We ran r2SCAN on orthorhombic FeMo₁₉Si₄₀ in C222 and found that its heat of formation is -0.4 eV per atom.
We ran HSE06 on GaAs3O6 in P31c and found that its heat of formation is -1.4 eV per atom.
When tetragonal Ti₉Pt₂N₈ (001) in I4/mmm is calculated with r2SCAN, the F adsorption energy (r2SCAN) is -1.77 eV.
When orthorhombic ZnBa₂TeF₄ in Amm2 is calculated with HSE06, the theoretical E_g^dir is 3.44 eV and the theoretical band gap including spin-orbit coupling is 3.30 eV.
We ran r2SCAN on tetragonal PtNiSi in P4/nmm and found that its calculated density is 12.35 g/cm^3, its E_hull (compound itself excluded from the hull) is -7 meV atom⁻¹, its atomisation energy per atom is 5.66 eV per atom and its density of states at the Fermi level is 0.11 per eV per atom.
We ran r2SCAN+rVV10 on triclinic BiBa₃O₅ in P1̄ and found that its volume is 19 Å³ per atom.
We ran optB88-vdW on rhombohedral Ti₆BiS₁₃Cl in R3 and found that its heat of formation is -1.3 eV per atom.
When cubic CoNi₁₆Si₇O₃₂ (100) in P4̄3m is calculated with r2SCAN+U (remark: may be polar), the specific surface energy is 1.8 J m-2.